Calculated properties

TASK run on Al5P2AsSb2 (space group Imm2) finished: effective mass of electrons = 0.33 m₀
GGA-PBEsol run on rhombohedral FrNa2Li3P2 (space group R-3m) finished: effective mass of electrons = 0.15 m₀
r²SCAN+SOC run on Mg2Pb2Se3Te (space group P1) (remark: doubtful) finished: effective mass of electrons = 0.35 m₀
r²SCAN run on LaNiBi (space group F-43m) finished: effective mass of electrons = 0.54 m₀
GGA-PBEsol run on orthorhombic Mg7ZnSeTe7 (space group Pmm2) finished: effective mass of electrons = 0.17 m₀
HISS run on monoclinic RbCaBrI2 (space group P21/m) finished: effective mass of electrons = 0.35 m₀
WC run on HfZrTiSiO8 (space group I-4) finished: effective mass of electrons = 2.34 m₀
HISS run on Ga6Se5S (space group Cm), sheet, 2 layers (remark: doubtful) finished: effective mass of electrons = 0.41 m₀
r²SCAN run on orthorhombic Hf2SnSiO8 (space group Imm2) finished: effective mass of electrons = 0.44 m₀
r²SCAN run on monoclinic Cu4Mg2SiGeSe3S5 (space group Cm) finished: effective mass of electrons = 0.25 m₀
vdW-DF3-opt1 run on rhombohedral Cs4BeP2 (space group R-3m) finished: effective mass of electrons = 0.34 m₀
rMS-RPBEl run on Ba2Y2AgAuTe6 (space group Amm2) finished: effective mass of electrons = 0.68 m₀
r²SCAN+rVV10 run on monoclinic CaTlI3 (space group P21/m), sheet, 1 layer thick finished: effective mass of electrons = 1.09 m₀
TASK run on Au2BrI (space group P42cm), sheet, 4 layers finished: effective mass of electrons = 1.21 m₀
r²SCAN+D3(BJ) run on hexagonal Al3PAs2 (space group P63mc) finished: effective mass of electrons = 0.35 m₀
r²SCAN+D3(BJ) run on orthorhombic InAlS2Se (space group Cmc21) finished: effective mass of electrons = 0.30 m₀
DFT-LDA run on monoclinic CdSn2I6 (space group C2/m) finished: effective mass of electrons = 0.40 m₀
DFT-LDA run on perovskite CsCaH3 (space group Pm-3m) finished: effective mass of electrons = 0.42 m₀
GGA-PBEsol run on cubic Zr4Au4Al3Ga (space group P-43m) finished: effective mass of electrons = 0.32 m₀
r²SCAN run on tetragonal Ba2Ca2Ag4TeS3F4 (space group I4mm) finished: effective mass of electrons = 0.37 m₀
WC run on tetragonal Na3GaI4 (space group I4/mmm) finished: effective mass of electrons = 0.29 m₀
r²SCAN run on monoclinic FrRbK2BrCl3 (space group Pm) finished: effective mass of electrons = 0.41 m₀
MS-PBEl run on orthorhombic AgCu2AsS4 (space group Pmn21) finished: effective mass of electrons = 0.14 m₀
HSE run on KRbCl4F2 (space group P4/mmm) finished: effective mass of electrons = 0.62 m₀
AM05 run on orthorhombic ZrF4 (space group Ccce), sheet, number of layers: 3 finished: effective mass of electrons = 2.10 m₀
HSE06+D3(BJ) run on rhombohedral Te2Se (space group R3m), sheet, number of layers: 2 finished: effective mass of electrons = 0.10 m₀
DFT-LDA run on tetragonal Li6S2Se (space group I4/mmm) (remark: doubtful) finished: effective mass of electrons = 0.39 m₀
r²SCAN+D3(BJ)+SOC run on InBiS (space group C2/m), sheet, 5 layers finished: effective mass of electrons = 0.15 m₀
r²SCAN+rVV10 run on rhombohedral BaReF6 (space group R-3m) (remark: doubtful) finished: effective mass of electrons = 4.02 m₀
GGA-PBEsol run on Na7Ag5Sb4O16 (space group P2) finished: effective mass of electrons = 0.53 m₀
r²SCAN+D3(BJ)-ATM run on monoclinic CdPSe2S (space group C2/m) finished: effective mass of electrons = 0.25 m₀
DFT-LDA run on KMnSbI6 (space group P312) finished: effective mass of electrons = 1.72 m₀